DFT results

RhSi (rhodium silicide) (Pnma, no. 62), free-standing 0.32 nm thick (001) film, 4 atomic planes, both surfaces ending in Si 0.93 Å above the adjacent Rh plane as cut by r²SCAN (remark: the relaxation wasn't fully converged; magnetic here, unlike the bulk, perhaps spuriously) => relaxed interlayer spacing (layers 1 and 2 from the top) 0.300 Å, relaxed interlayer spacing (layers 2 and 3 from the top) 1.087 Å, relaxed interlayer spacing (layers 3 and 4 from the top) 0.300 Å
Rh (Fm-3m), free-standing 0.67 nm thick (110) film, 5 atomic layers, with 9.8 O atoms/nm² adsorbed in an ordered layer on the top face by r²SCAN (remark: magnetic here, unlike the bulk, perhaps spuriously) => relaxed interlayer spacing (layers 1 and 2 from the top) 1.298 Å, relaxed interlayer spacing (layers 2 and 3 from the top) 1.416 Å, relaxed interlayer spacing (layers 3 and 4 from the top) 1.295 Å
CoAl (Pm-3m), free-standing 0.8 nm thick (110) film, 4 atomic layers by PBEsol => relaxed interlayer spacing (layers 1 and 2 from the top) 2.008 Å, relaxed interlayer spacing (layers 2 and 3 from the top) 1.983 Å, relaxed interlayer spacing (layers 3 and 4 from the top) 2.008 Å
CoSi2 (Fm-3m), free-standing 0.61 nm thick (111) film, 6 atomic layers, both faces Si-terminated and cut 0.77 Å above the next Co layer, with 8.2 N atoms/nm² adsorbed in an ordered layer on the top face by r²SCAN (remark: the adsorbed layer is unstable against desorbing as molecules) => relaxed interlayer spacing (layers 1 and 2 from the top) 1.001 Å, relaxed interlayer spacing (layers 2 and 3 from the top) 0.840 Å, relaxed interlayer spacing (layers 3 and 4 from the top) 1.456 Å
MoSi₂ (molybdenum silicide) (I4/mmm, no. 139), free-standing 1.13 nm thick (110) film, slab of 5 atomic layers, ordered N adlayer (5.6 atoms/nm²) on the top surface by r²SCAN => relaxed interlayer spacing (layers 1 and 2 from the top) 2.219 Å, relaxed interlayer spacing (layers 2 and 3 from the top) 2.272 Å, relaxed interlayer spacing (layers 3 and 4 from the top) 2.271 Å
Ru (P6₃/mmc, no. 194), free-standing 0.27 nm thick (11-20) film, 2-atomic-layer-thick film by r²SCAN (remark: magnetic here, unlike the bulk, perhaps spuriously) => relaxed interlayer spacing (layers 1 and 2 from the top) 1.002 Å
Ir-Al compound IrAl (Pm3̄m, no. 221), free-standing 0.45 nm thick (100) film, 3-layer slab, Al-terminated on both sides by r²SCAN => relaxed interlayer spacing (layers 1 and 2 from the top) 1.520 Å, relaxed interlayer spacing (layers 2 and 3 from the top) 1.520 Å
Cu (Fm-3m), free-standing 0.72 nm thick (100) film, 4 atomic layers, with 7.8 F atoms/nm² adsorbed in an ordered layer on the top face by r²SCAN => relaxed interlayer spacing (layers 1 and 2 from the top) 1.776 Å, relaxed interlayer spacing (layers 2 and 3 from the top) 1.817 Å, relaxed interlayer spacing (layers 3 and 4 from the top) 1.739 Å
RuAl (Pm-3m), free-standing 0.78 nm thick (111) film, 9 atomic layers, both faces Al-terminated, with 6.5 F atoms/nm² adsorbed in an ordered layer on the top face by r²SCAN => relaxed interlayer spacing (layers 1 and 2 from the top) 0.714 Å, relaxed interlayer spacing (layers 2 and 3 from the top) 0.938 Å, relaxed interlayer spacing (layers 3 and 4 from the top) 0.825 Å
Ta (Im3̄m, no. 229), free-standing 1.17 nm thick (110) film, slab of 5 atomic layers, ordered O adlayer (6.5 atoms/nm²) on the top surface by r²SCAN => relaxed interlayer spacing (layers 1 and 2 from the top) 2.311 Å, relaxed interlayer spacing (layers 2 and 3 from the top) 2.331 Å, relaxed interlayer spacing (layers 3 and 4 from the top) 2.340 Å
TiN (titanium nitride) (Fm3̄m, no. 225), free-standing 0.61 nm thick (111) film, 5-layer slab, Ti-terminated on both sides by r²SCAN (remark: magnetic here, unlike the bulk, perhaps spuriously) => relaxed interlayer spacing (layers 1 and 2 from the top) 1.139 Å, relaxed interlayer spacing (layers 2 and 3 from the top) 1.248 Å, relaxed interlayer spacing (layers 3 and 4 from the top) 1.248 Å
WSi₂ (tungsten silicide) (I4/mmm, no. 139), free-standing 1.14 nm thick (110) film, 5-atomic-layer-thick film by r²SCAN => relaxed interlayer spacing (layers 1 and 2 from the top) 2.253 Å, relaxed interlayer spacing (layers 2 and 3 from the top) 2.274 Å, relaxed interlayer spacing (layers 3 and 4 from the top) 2.274 Å
NbAs (niobium arsenide) (I4₁md, no. 109), free-standing 1.77 nm thick (001) film, asymmetric slab of 12 atomic layers, ordered F adlayer (8.3 atoms/nm²) on the Nb-terminated top surface by r²SCAN => relaxed interlayer spacing (layers 1 and 2 from the top) 1.011 Å, relaxed interlayer spacing (layers 2 and 3 from the top) 1.952 Å, relaxed interlayer spacing (layers 3 and 4 from the top) 0.985 Å
TiSi₂ (titanium silicide) (Fddd, no. 70), free-standing 1.07 nm thick (001) film, thickness of 5 atomic layers, top surface covered by an ordered layer of adsorbed nitrogen at 5.1 atoms nm⁻², lattice parameters ordered a < b < c by r²SCAN => relaxed interlayer spacing (layers 1 and 2 from the top) 2.155 Å, relaxed interlayer spacing (layers 2 and 3 from the top) 2.129 Å, relaxed interlayer spacing (layers 3 and 4 from the top) 2.142 Å
TaN (tantalum nitride) (P6̄m2, no. 187), free-standing 0.72 nm thick (0001) film, 5-layer slab, Ta-terminated on both sides by r²SCAN (remark: magnetic here, unlike the bulk, perhaps spuriously) => relaxed interlayer spacing (layers 1 and 2 from the top) 1.470 Å, relaxed interlayer spacing (layers 2 and 3 from the top) 1.422 Å, relaxed interlayer spacing (layers 3 and 4 from the top) 1.422 Å
NiSi2 (Fm-3m), free-standing 0.62 nm thick (111) film, 6 atomic layers, both faces Si-terminated and cut 0.78 Å above the next Ni layer, with 8 Cl atoms/nm² adsorbed in an ordered layer on the top face by r²SCAN => relaxed interlayer spacing (layers 1 and 2 from the top) 0.940 Å, relaxed interlayer spacing (layers 2 and 3 from the top) 0.611 Å, relaxed interlayer spacing (layers 3 and 4 from the top) 1.662 Å